Calculations on an In atom (neighbours O at 2.06, 2.12, 2.13 and 2.19 Å; H at 1.86 Å; nearest metal In at 3.16 Å; 1.86 Å from the defect) at interstitial H (charge -1; as H on metal; nearest metals In at 1.9 Å, In at 2.2 Å, Ga at 2.6 Å, Ga at 2.6 Å and Zn at 2.8 Å) in amorphous-phase InGaZnO₄ with LAK ΔSCF on r²SCAN geometries (remark: not checked against measurements; a learned potential made the glass; usually not the lowest form at this charge; without the cell's charged background, about 0.2 eV higher per unit of positive charge) yield an In 3d core-level shift (CLS) from the mean In binding energy in the pristine film of -0.30 eV.